Computed values

- AlH3(NMe3) adsorbed on Ru(0001), with a quarter layer of O in hcp hollows (2×2), molecular adsorbate, areal density 0.99 nm⁻²: r²SCAN+rVV10 (remark: at best metastable, as a reacted form is lower in r2SCAN+rVV10) Bader net charge on the adsorbed molecule or its fragments 0.41 e, adsorption-induced work function change -1.15 eV
- Rh(chd) adsorbed on Rh(211), chd: 1,3-cyclohexadiene: rev-vdW-DF2 net adsorbate charge (Bader partitioning of the electron density) -0.01 e, adsorbate-induced work function change, one adsorbate per 1.07 nm² -0.81 eV, ω$_{max}$ of the adsorbate (harmonic) 3040 cm⁻¹
- SiH2(NHtBu)2 adsorbed on bare α-Al2O3(0001), coverage 0.73 per nm², intact: r²SCAN+rVV10 (remark: partly dissociated, with a bond stretched by over 18%; a bond of the surface opens) Bader net charge on the adsorbed molecule or its fragments 0.01 e, adsorption-induced vacuum level shift -0.50 eV
- cyclo[C(CCH2)CHCH(O)CHCHCH] adsorbed on Mo(111): rev-vdW-DF2 net adsorbate charge (Bader partitioning of the electron density) -1.99 e, adsorbate-induced work function change, one adsorbate per 1.2 nm² -0.22 eV, ω$_{max}$ of the adsorbate (harmonic) 3120 cm⁻¹
- SiCl2 adsorbed on α-cristobalite SiO2(101) with 2.4 OSiMe3 and 2.4 OH per nm², coverage 0.61 per nm², intact: r²SCAN+rVV10 (remark: distant slab atoms move, so it may depend on the cell's size; one of several forms of this termination; at best metastable, as a reacted form is lower in r2SCAN+rVV10) Bader net charge on the adsorbed molecule or its fragments 0.03 e, adsorption-induced vacuum level shift 0.45 eV
- Si(CH3)3 adsorbed on Al-terminated θ-CuAl2(001): rev-vdW-DF2 net adsorbate charge (Bader partitioning of the electron density) -0.51 e, adsorbate-induced work function change, one adsorbate per 1.46 nm² -0.01 eV, ω$_{max}$ of the adsorbate (harmonic) 3000 cm⁻¹
- HCO adsorbed on the N termination of epsilon-TaN(10$\bar{1}$1): rev-vdW-DF2 net adsorbate charge (Bader partitioning of the electron density) -1.31 e, adsorbate-induced work function change, one adsorbate per 1.12 nm² -0.03 eV, ω$_{max}$ of the adsorbate (harmonic) 2976 cm⁻¹
- MoO$_{2}$(NH)Cl* on the Mo/N-terminated β-Mo$_{2}$N(001) surface: rev-vdW-DF2 (remark: the program warned about an electronic state) net adsorbate charge (Bader partitioning of the electron density) -1.76 e, adsorbate-induced work function change, one adsorbate per 1.08 nm² 0.38 eV, ω$_{max}$ of the adsorbate (harmonic) 3400 cm⁻¹
- amorphous HfO$_{2}$ bearing 6.7 OH per nm², with adsorbed CH$_{3}$, molecular adsorbate, areal density 0.84 nm⁻²: r²SCAN+rVV10 (remark: one small patch, and a learned potential made the glass) Bader net charge on the adsorbed molecule or its fragments 0.02 e, adsorption-induced vacuum level shift 0.00 eV, adsorbate magnetic moment, Hirshfeld spin analysis, magnitude 0.91 Bohr magnetons
- CH$_{3}$C(O)$_{2}$CHC(CH$_{3}$)O(ads) on Ir(211): rev-vdW-DF2 net adsorbate charge (Bader partitioning of the electron density) -1.13 e, adsorbate-induced work function change, one adsorbate per 1.09 nm² -0.40 eV, ω$_{max}$ of the adsorbate (harmonic) 3049 cm⁻¹
- CH3C(N)NC(CH)O adsorbed on Cu(111): rev-vdW-DF2 net adsorbate charge (Bader partitioning of the electron density) -1.42 e, adsorbate-induced work function change, one adsorbate per 0.9 nm² 0.32 eV, ω$_{max}$ of the adsorbate (harmonic) 3058 cm⁻¹
- O$_{2}$ on clean monoclinic ZrO$_{2}$($\bar{1}$11), molecular adsorbate, areal density 0.75 nm⁻²: r²SCAN+rVV10 Bader net charge on the adsorbed molecule or its fragments -0.02 e, adsorption-induced vacuum level shift -0.13 eV, adsorbate magnetic moment, Hirshfeld spin analysis, magnitude 1.94 Bohr magnetons